Computed values

layered hexagonal AlN(10-10) surface (#194), 17.2 Å film by DFT (r2SCAN) → IP 4.71 eV [expt.: AlN (P63mc): ionisation energy 9.5 eV (air-exposed epitaxial film, unchanged after sputter and anneal, synchrotron ARUPS)]
orthorhombic HgSO<sub>4</sub>(100) surface (#31), 13.1 Å film by DFT-LDA → electron affinity (EA) 6.33 eV
KSbO2 (C2/c), (001) surface, 4.6 Å film by DFT (PBEsol) → IP 4.54 eV
Ti4TeS3 (P-6m2) by SCAN → density of states within about 0.4 eV of the Fermi energy 0.651 states/eV per atom
tetragonal GeSe<sub>2</sub>(110) surface (#122), 8.5 Å film by DFT-LDA → electron affinity (EA) 4.88 eV
trigonal CeSrO<sub>3</sub>(11-20) surface (#156), 7.7 Å film by MACE-MPA-0 (machine-learned potential) → surface energy γ 0.76 J m⁻²
monoclinic PdSeS(010) surface (#14), 8.5 Å film by DFT (PBE) (remark: doubtful: it includes the strain energy of another functional's geometry) → surface energy γ 0.48 J m⁻²
orthorhombic ordered NiGe<sub>0.5</sub>Si<sub>0.5</sub>(010) surface (#31), 10.7 Å film by DFT-LDA (remark: doubtful: it includes the strain energy of another functional's geometry) → surface energy γ 2.17 J m⁻²
rhombohedral ordered LiTa<sub>0.5</sub>Nb<sub>0.5</sub>O<sub>3</sub> (#146) by PET-OMat-S+D3(BJ) (machine-learned potential) → average volume per atom 10.6 A^3/atom
monoclinic Cd<sub>2</sub>MgSe<sub>3</sub> (#4), Sb replacing Mg, 1 in 4 by mBJ → total spin magnetic moment of the cell 1 Bohr magnetons, highest spin moment of any atom 0.330 Bohr magnetons
tetragonal SiS2 (I-42d), (110) surface, 8.0 Å film by DFT (PBEsol) (remark: doubtful: it includes the strain energy of another functional's geometry) → surface energy γ 0.76 J m⁻²
pyrite-type CdS2 (Pa-3), (001) surface, 6.3 Å film by DFT (PBEsol) → electron affinity (EA) 3.97 eV
monoclinic ordered Hf<sub>0.5</sub>Zr<sub>0.5</sub>O<sub>2</sub> (#12), free-standing 2D crystal, 1 layer by HSE06@PBE → calculated smallest direct gap 6.597 eV
orthorhombic Sb<sub>2</sub>Se<sub>3</sub> (#62), neutral missing Se atom (2-fold site), 40-atom cell, Sb-rich by PBE+D3 (remark: doubtful: it includes the strain energy of another functional's geometry) → formation energy 1.01 eV
tetragonal ordered BaZr<sub>0.5</sub>Ti<sub>0.5</sub>O<sub>3</sub> (#123) by DFT (PBEsol) → average volume per atom 13.6 A^3/atom
α-CaH<sub>2</sub>(010) surface, 8.8 Å film by PET-OMAD-S (machine-learned potential) → surface energy γ 0.76 J m⁻²
orthorhombic PtHfGe<sub>2</sub>(100) surface (#31), 3.9 Å film by PET-OMAD-S (machine-learned potential) → surface energy γ 1.31 J m⁻²
monoclinic ordered Mg<sub>0.5</sub>Cd<sub>0.25</sub>Zn<sub>0.25</sub>O (#6) by MACE-MPA-0 (machine-learned potential) → arithmetic mean of the Voigt and Reuss shear moduli 32.64 GPa, E<sub>VRH</sub> 88.41 GPa, isotropic Poisson ratio (VRH) 0.354, longitudinal sound speed in the polycrystalline material 5.656 km/s, S-wave velocity of the polycrystalline material 2.686 km/s, elastic-constant Debye temperature T<sub>D</sub> 379.4 K
corundum-type In<sub>2</sub>O<sub>3</sub>, neutral interstitial H atom, 40-atom cell, O-rich by revPBE+D3(BJ) (remark: doubtful: it includes the strain energy of another functional's geometry) → formation energy 0.69 eV
orthorhombic AlMgB<sub>4</sub> (#71), neutral missing Mg atom, 24-atom cell by revTPSS → density of states within about 0.4 eV of the Fermi energy 0.198 states/eV per atom
monoclinic Pb<sub>4</sub>TlCs<sub>3</sub>Br<sub>12</sub> (#6) by PET-OMAD-S (machine-learned potential) → formation energy from the elements -1.30 eV atom⁻¹
Pb2ZrTiO6 (Amm2) by DFT (PBE) → low-frequency dielectric constant 89.0 [expt.: PbZr0.5Ti0.5O3 (alloy): static permittivity 1800]
monoclinic SnSi<sub>5</sub>GeC<sub>5</sub> (#6) by DFT-LDA → density of states within about 0.4 eV of the Fermi energy 0.080 states/eV per atom
orthorhombic SnAlCuO<sub>4</sub> (#74), N replacing O (2-fold site), 12.5% N by HSEsol → total spin magnetic moment of the cell 1.031 Bohr magnetons, highest spin moment of any atom 0.351 Bohr magnetons